{"compound": "SrAg2SnS3Se", "space_group": "P21", "method": "MN15", "computed E_g [eV]": 2.57}
{"compound": "CsLiZrF₆", "space_group": "P312", "system": "biaxially strained by +3% in the (0001) plane", "method": "r2SCAN", "computed E_g [eV]": 7.51}
{"compound": "C18H8N4O2", "space_group": "C2/m", "system": "at 2 GPa", "method": "HSE06+D3", "computed E_g [eV]": 2.67}
{"compound": "Si3Ge7", "space_group": "I-4m2", "system": "+2.4% uniaxial strain along [100], other dimensions held", "method": "HSE06", "computed E_g [eV]": 0.79}